{"formula": "Pca2₁ HfO₂ with Al on 6.25% and Ta on 6.25% of the cation sites", "case": "(001) film with ε_xx = ε_yy = -2% in the film plane, one Hf₂₈Al₂Ta₂O₆₄ SQS supercell, all polar units switched together via the tetragonal phase", "xc": "r²SCAN+rVV10", "remark": "not checked against measurements", "polarization switching barrier [meV per formula unit]": 75.8, "relative energy of the reversed state (initial state = 0, dopants not redistributed) [meV per formula unit]": 1.6, "half of the polarisation reversal 2P_s along the c-axis [μC/cm²]": 56.8}
{"formula": "α-quartz SiO₂(0001) with 9.7 geminal silanol groups per nm², after substitution of Cl for OH at 6.3 per nm²", "case": "recoil ejection of SiCl2 from the surface, SiCl₂ with 2 Si-O bonds to the surface given 27.9 eV of translational energy straight out along the normal, its Si starting 3.86 Å under the highest atom, single run in a 1.44 nm² cell at 0 K", "xc": "r²SCAN molecular dynamics", "emission angle θ with respect to the surface normal as the SiO(ClH) comes clear [deg]": 20, "E_trans,∥(SiO(ClH)) on clearing the surface [eV]": 0.05, "kinetic energy of the SiO(ClH) group about its centre of mass as it comes free [eV]": 0.43, "slab kinetic energy at the moment of SiO(ClH) escape [eV]": 4.49, "Δr_max of the slab atoms as the ejected SiO(ClH) comes clear [Å]": 1.56}
{"formula": "gas-phase dissociative ionization e⁻ + B(NH2)(NHtBu)2 → B(NH2)(NHtBu)⁺ + NHtBu + 2 e⁻", "xc": "r²SCAN-D4//ωB97X-D3(BJ)", "remark": "not checked against measurements", "0 K thermochemical threshold energy [eV]": 9.95}
{"formula": "β-Ga₂O₃", "sg": "C2/m, no. 12", "case": "substitutional Li on the Ga site complexed with substitutional Ti on the Ga site, charge +2, spin 3/2, on the Ga site with 4 O at a mean 1.84 Å and the Ga site with 6 O at a mean 2.00 Å, about Cs symmetry, nucleus: Li with 4 O at 1.84 to 1.93 Å, part of the defect, 1.93 Å from the atom with the most spin", "xc": "HSE06", "remark": "the ground state is unsure", "contact hyperfine coupling to the lithium-7 nucleus [MHz]": -3.52, "anisotropic ⁷Li hyperfine constant b (A∥ = a + 2b) [MHz]": -0.74, "⁷Li quadrupole coupling constant (QCC) [MHz]": 0.08, "spin-up minus spin-down electron count in the atom's Voronoi cell [electrons]": -0.007, "net s-electron spin within the atom's projector augmented-wave sphere [electrons]": -0.001, "site-projected net spin of p character (PAW sphere) [electrons]": -0.003}
{"formula": "gas-phase reaction TiF₂I₂ + HF → TiF₃I + HI", "xc": "ωB97X-D3(BJ)", "Δ_rS(298 K, 1 bar) [J/(mol K)]": 2.7, "zero-point energy correction to the reaction enthalpy [kJ/mol]": -6.2}
{"formula": "α-AlF3(01-12) with one added AlF3 unit", "case": "ligand transfer F* + SiHCl(CH3)2 → Cl* + SiHF(CH3)2, which hands Cl to the added Al atom (originally bonded to 5 F), 1.92 nm² cell", "xc": "ωB97M-V//r²SCAN+rVV10", "remark": "not checked against measurements", "energy of the most stable bound configuration located relative to reactants at infinite separation [eV]": -1.69, "reaction energy from the strongest-bound state located to the separated products [eV]": 1.60}
{"formula": "isolated slab with 6 metal-atom layers built from bulk ferroelectric Pca21 HfO₂ in the (111) orientation", "case": "polar axis along c, 1×2 supercell (90 Å²) with 2 OH⁻ adsorbed on the positive surface and 2 H⁺ on the negative, 1 Si substituting for Hf in the positive surface's outermost cation layer", "xc": "r²SCAN+rVV10", "remark": "not checked against measurements; sensitive to the arrangement of H; the k-mesh can miss a band edge", "ionization potential of the positively poled surface [eV]": 6.88, "IE of the P⁻ face [eV]": 6.30, "P+ surface electron affinity [eV]": 2.49, "electron affinity χ of the negatively poled surface [eV]": 1.91, "computed electronic band gap (counting any surface states) [eV]": 4.39}
{"formula": "MoO2Cl2 adsorbed on Ge(110), with one H on each top Ge atom", "case": "coverage 0.74 per nm², intact", "xc": "r²SCAN+rVV10", "remark": "not checked against measurements", "E_ads (negative for stable adsorption) [eV]": -0.37}
{"formula": "OH⁻-mediated Si–O bond scission in aqueous SiF₃-OSn(OH)₃ (a molecular model of tin silicate)", "case": "3 extra explicit H2O, [etchant] = 1 M, associative pathway", "xc": "ωB97M-V/SMD//B3LYP-D4", "remark": "this method missed its lab check; the metal has fewer neighbors than in many solids, so may react far more easily than its film; the metal may hold too few waters; forms with a further bridge, which can be much lower, were left out", "overall free-energy barrier ΔG‡ (25 °C, largest climb from the reactants or any earlier minimum) [kJ/mol]": 30.5, "log10 of the per-bond transition state theory rate in s⁻¹ at 25 °C in 1 M etchant": 7.4}
{"formula": "the reaction CoO(EtCp)* → Co(EtCp)* + O* on Co(0001)", "xc": "rev-vdW-DF2", "TS Co···O distance (bond cleavage) [Å]": 2.47, "imaginary frequency of the transition state (magnitude, rigid slab) [cm^-1]": 129, "Bader charge on the adsorbate in the transition state (net) [e]": -0.68, "ZPE correction to the forward barrier [eV]": -0.04}
{"formula": "amorphous GeSe", "case": "reaction Ge-Ge + H2S → Ge-SH + H-Ge of one molecule with one Ge-Ge bond, at one 2.6 Å bond picked for a low transition state, with the attacked Ge bonded to 2 Se and 1 Ge, and the leaving Ge to 2 Se and 2 Ge at angles of 103°, 110° and 127° to the bond", "xc": "r²SCAN+rVV10", "remark": "a learned potential made the glass; includes a lasting rearrangement of the glass", "change in zero-point energy on forming the prereaction complex from the gas-phase molecule and the empty glass [eV]": 0.08}
{"formula": "TiSi₂(001) (Strukturbericht C54, clean surface)", "case": "N atom (bonded to 2 C and Ta) of intact adsorbed Ta(NtBu)(NEt2)3, θ = 0.64 nm⁻²", "xc": "RPBE ΔSCF on r²SCAN+rVV10 geometries", "remark": "not checked against measurements; the thin slab distorts; the surface is metastable, as it has a lower form; partly dissociated, with a bond stretched by over 18%; at best metastable, as a reacted form is lower; a bond of the surface opens; a charge-transfer final state, so the main line may lie higher", "core-level N 1s binding-energy shift (relative to N bonded to 2 C and Ta in gaseous Ta(NtBu)(NEt2)3, after adding the adsorbate-free surface's work function) [eV]": -1.10}
{"formula": "tetragonal P42/nmc ZrO₂ with Ca and Nb substituting 6.25% and 12.5% of the cations, respectively", "case": "fully relaxed Zr₂₆Nb₄Ca₂O₆₄ supercell, one special quasi-random structure", "xc": "HSE06 on r²SCAN+rVV10 geometries", "remark": "not checked against measurements", "highest occupied electronic level measured from that of the polar Pca2_1 structure, with energies lined up at the anions [eV]": -0.04, "conduction band minimum relative to that of the polar Pca21 phase (aligned at the anions) [eV]": 0.00}
{"formula": "low-density a-InGaZnO₄ model with ρ = 4.75 g·cm⁻³", "case": "H that isn't a hydroxyl's at an O vacancy holding one H (charge 0; with one electron trapped on metals)", "xc": "r2SCAN", "remark": "not checked against measurements; a learned potential made the glass; such forms are almost never the stable ones; some sites may ionize in a larger cell; some sites have a separate and much higher structure than the next lower charge's", "⟨A_iso⟩ for ¹H over the 6 sites bonded to 1 In plus 1 Ga [MHz]": 25, "⟨A_iso⟩ for ¹H over the 5 sites bonded to 1 In plus 1 Zn [MHz]": 46}
{"formula": "single interstitial La atom in a-Hf₄₁Si₁₁N₄₈", "case": "inserted into the largest voids, then relaxed, average over sites", "xc": "RPBE on r²SCAN geometries", "remark": "the same calculation in r2SCAN missed its lab check; a learned potential made the glass; single hops understate the barrier to diffusion", "lowest single-hop migration barrier [eV]": 1.84, "E_sol(TS) of the lowest-barrier hop, ref. bulk La [eV]": 1.78}
{"formula": "Ge (Fd-3m) with S on 0.781% of the Ge sites (3.4×10²⁰ cm⁻³)", "case": "periodic array of neutral dopants, at the undoped r2SCAN lattice, no spin-orbit coupling, conduction band edge taken at L", "xc": "LAK on r²SCAN geometries", "remark": "not checked against measurements; its carriers are neither clearly free nor bound", "computed centre of gravity of the impurity band in the band gap above the top of the valence band [eV]": 0.66, "computed offset from the valence band maximum to the bottom of the in-gap dopant band [eV]": 0.15, "computed E_top − E_VBM for the impurity band in the gap [eV]": 0.87, "electron filling of the in-gap dopant band [%]": 92, "S contribution to the impurity band in the band gap [%]": 12, "weight of the in-gap impurity band on the neighbors of S [%]": 37}
{"formula": "originally adsorbate-free Si(111) in the (2×2) adatom/rest-atom reconstruction, with 15.6 Cl nm⁻² added by adsorption", "case": "surface unit cell of 1.53 nm²", "xc": "r²SCAN+rVV10", "remark": "a rebuilt layer, which a real surface needn't reach", "mean Bader charge before modification of surface Si bonded to 1 Cl of the added atoms [e]": -0.07, "pre-modification average Si–Si back-bond distance (bonds that remain unbroken) at surface Si sites that bind 1 added Cl [Å]": 2.400, "mean d(Si–Si) of intact back bonds, post-modification, surface Si with 1 added Cl [Å]": 2.350}
{"formula": "abstraction reaction Al(CH₃)₃ + O → Al(CH₂)(CH₃)₂ + OH in the gas phase", "xc": "ωB97M-V//ωB97X-D3(BJ)", "heat of reaction ΔH at 298 K [kJ/mol]": -19.1, "ΔG of reaction at 100 °C and 1 bar [kJ/mol]": -31.1, "ΔG of reaction at 200 °C and 1 bar [kJ/mol]": -34.9, "ΔG of reaction at 300 °C and 1 bar [kJ/mol]": -38.9, "ΔG of reaction at 400 °C and 1 bar [kJ/mol]": -42.9}
{"formula": "theta-Al₂O₃", "sg": "C2/m, no. 12", "case": "substitutional N on the O site complexed with a missing Al atom, charge -3, spin 1/2, on the Al site with 4 O at a mean 1.77 Å and the O site with 3 Al at a mean 1.83 Å, about Cs symmetry, nucleus: Al with 4 O at 1.75 to 1.78 Å, 4.25 Å from the atom with the most spin", "xc": "DD-PBE0 on HSE06 geometries", "remark": "the isotropic part lacks core polarization", "a_iso(²⁷Al) [MHz]": 5.58, "²⁷Al dipolar hyperfine coupling b (A_∥ = a_iso + 2b) [MHz]": 0.71}
{"formula": "hydroxylated (111)-oriented MgO slab with 13.1 bridged OH groups per nm²", "case": "surface Mg atom (bonded to 5 O; 1.1 Å below the adsorbate-free surface's top heavy atom) beside intact adsorbed SiH2Cl2, θ = 1.09 nm⁻²", "xc": "HSE06 ΔSCF on r²SCAN+rVV10 geometries", "remark": "its lab check passed, but had no case like this; at best metastable, as a reacted form is lower; a bond of the surface opens", "XPS chemical shift of Mg 2p3/2 from the substrate component [eV]": 0.39}
{"formula": "amorphous SiO₂ film with TiN(001) top and bottom electrodes and 1.7 × 10¹⁴ cm⁻² of extra oxygen", "case": "Si atom (bonded to 2 O at 1.66 to 1.76 Å, 1 N at 1.93 Å and 1 Ti at 2.56 Å; 2.9 Å from the defect's centre; 2.0 Å into the amorphous SiO2 from the electrode's outer plane) at H on O's site (2.0 Å into the amorphous SiO2 from the electrode's outer plane) in a stack", "xc": "LAK ΔSCF on r²SCAN geometries", "remark": "atoms' shifts narrowly missed their lab check; one small model of the interface; the frozen core made Si's shifts 12% too large in test molecules", "Si 2p BE shift vs. the same atom without the defect [eV]": -1.66}
{"formula": "amorphous mixed oxide of indium, gallium and zinc in the atomic proportions 10:1:1", "case": "In atom (bonded to 5 O at 2.03 to 2.26 Å), non-defective cell, melt-quench realization 5", "xc": "HSE06 on r²SCAN geometries", "remark": "such values missed their lab check, which had only other elements; a learned potential made the glass", "¹¹⁵In quadrupole coupling C_Q (eQV_zz/h) [MHz]": 253}
{"formula": "bilayer of α-In2Se3-type In2S3 (fourfold side down) on α-In2Se3-type In2S3 (fourfold side up) midway between AcBbA BcCaB and AcBbA CaAbC stacking", "case": "8 GPa out-of-plane compression, bottom-to-top site notation, anions capitalized", "xc": "r²SCAN+rVV10", "remark": "not checked against measurements; a layer's own planes slip at some shifts, so it may keep its form only by symmetry", "energy (enthalpy) relative to AcBbA BcCaB stacking [meV per unit cell]": 93.72, "perpendicular distance between facing atomic planes of neighbouring layers [Å]": 2.500}
{"formula": "ZrO2", "sg": "P42/nmc", "case": "(101) surface, tetragonal structure, 17.8 Å slab, relaxed in the 1×1 cell, cut between atomic planes 1.17 Å apart, with O outermost on both sides, for the Zr atom 0.95 Å below the outermost atom", "xc": "r2SCAN", "outward displacement from the ideal bulk position [Å]": -0.12, "lateral displacement relative to the bulk-terminated position [Å]": 0.01, "Bader effective charge Q [e]": 2.68, "d_min(Zr-O) [Å]": 2.04}
{"formula": "Si_2O≡Si dangling bond near the Si(001)/Al₂O₃ interface", "case": "0.6 Å into the Si from interface 1, the upper (001) face of Si against Al2O3, total charge -1, reaction: Si-H + H in a bond of the channel → bare Si + H2", "xc": "r2SCAN", "remark": "one path at one site in one model; the bonds that change differ from those named; the same calculation in HSE06 missed its lab check", "energy of the initial state relative to the neutral dangling bond alone, H2 in the gas and an electron at the conduction edge of Si [eV]": 0.00, "energy of the transition state relative to the neutral dangling bond alone, H2 in the gas and an electron at the conduction edge of Si [eV]": 1.04, "energy of the final state relative to the neutral dangling bond alone, H2 in the gas and an electron at the conduction edge of Si [eV]": 0.03}
{"formula": "a-InZnO (In:Zn = 5:1)", "case": "O atom (bonded to 3 In; 3.09 Å from the defect) at interstitial H (charge -1; as H on metal; nearest metals Zn at 1.7 Å, In at 2.2 Å, In at 2.4 Å, Zn at 3.1 Å and In at 3.1 Å)", "xc": "LAK on r²SCAN geometries", "remark": "such values missed their lab check; a learned potential made the glass; usually not the lowest form at this charge; includes a lasting rearrangement of the glass", "¹⁷O quadrupolar coupling constant C_Q [MHz]": 4.18}
{"formula": "Si2N2O", "sg": "Cmc21", "case": "O on N's site, net spin 1 μB at charge -2 and 0 μB at charge -3", "xc": "HISS", "remark": "one charge is never the lowest (negative U); this method missed its lab check", "(2−/3−) level relative to the valence band maximum [eV]": 6.64, "(2−/3−) level's depth below the conduction band minimum [eV]": 0.79}
{"formula": "4H-SiC", "sg": "P63mc", "case": "Sc on Si's site next to Si on C's site, 4H polytype, charge 0, spin 1/2, on the quasi-cubic site of C and the quasi-cubic site of Si, about C3v symmetry, nucleus: Sc with 4 C at 2.07 to 2.28 Å and 4 Si at 2.53 to 2.63 Å, part of the defect, 2.53 Å from the atom with the most spin", "xc": "r²SCAN on HSE06 geometries", "remark": "not checked against measurements", "nuclear quadrupole coupling constant of ⁴⁵Sc [MHz]": -27.9}
{"formula": "an N vacancy with added 2 F near the interface of Si2N2O on Si(001)", "case": "0.2 Å into the Si from interface 1", "xc": "r2SCAN", "remark": "one site in one model; not checked against measurements", "E_b relative to 2 free F atoms (positive if bound), at fixed charge q = -1 [eV]": 9.74, "binding energy relative to 2 free F atoms (positive if bound), Fermi level at mid-gap of Si [eV]": 10.88, "E_bind (positive = bound) referenced to 2 F atoms in vacuum, E_F = E_C of Si [eV]": 10.27}
{"formula": "NH₂NH on EtCp-precovered Mo(110) (2.3 EtCp/nm²)", "case": "1.75 nm² surface supercell", "xc": "rev-vdW-DF2", "minimum bond length from adsorbed-species nitrogen to surface molybdenum [Å]": 2.13, "N–H bond distance in the adsorbate [Å]": 1.03, "intra-adsorbate N–N bond length [Å]": 1.46}
{"formula": "amorphous mixed oxide of indium, gallium and zinc in the atomic proportions 1:3:6", "case": "O atom (bonded to 1 In and 2 Ga; to 1 In, 2 Ga and 1 Zn without the defect; 3.69 Å from the defect) at interstitial H (charge +1; as a hydroxyl; nearest metals Zn at 2.3 Å, Zn at 2.4 Å, Zn at 2.5 Å, Zn at 2.6 Å and In at 2.8 Å)", "xc": "LAK on r²SCAN geometries", "remark": "such values missed their lab check; a learned potential made the glass; includes a lasting rearrangement of the glass", "¹⁷O quadrupolar coupling constant C_Q [MHz]": 4.17}
{"formula": "amorphous mixed oxide of indium, gallium and zinc in the atomic proportions 2:3:1", "case": "O atom (bonded to 2 In and 1 Ga; 2.91 Å from the defect) at an O vacancy with one H 4.2 Å away (charge -1; as H on metal; the missing O was bonded to 2 In and 2 Ga; the metals nearest to the vacant site are In at 1.6 Å, Zn at 1.8 Å, Ga at 1.9 Å, Ga at 3.1 Å and Ga at 3.6 Å)", "xc": "HSE06 on r²SCAN geometries", "remark": "such values missed their lab check; a learned potential made the glass; it may ionize in a larger cell; metals trap two of the electrons, and in HSE06 such forms are almost never as stable as charge +1", "¹⁷O quadrupolar coupling constant C_Q [MHz]": 5.32}